- orthorhombic LiO2Cl (space group Cmcm), P = 2 GPa: BEEF-vdW calculated smallest direct gap 3.304 eV